DFT results

SevenNet-0 (machine-learned potential) predicts that Nb2CO in P-6m2 has an average volume per atom of 11 A^3/atom.
DFT (PBE) gives monoclinic VNbAg₆O₈ in No. 5 (remark: doubtful: it includes the strain energy of another functional's geometry) a formation enthalpy of -1.2 eV atom⁻¹.
DFT (PBE) predicts that a neutral missing Te atom (site 2 of 4) in a sheet of Sb₄AsTe₄Br (20-atom host supercell) (remark: doubtful) has a work function of 4.9 eV.
DFT (PBE) predicts that orthorhombic Au₂Cs₂I₃Br₃ in No. 42 has a formation enthalpy of -0.9 eV atom⁻¹.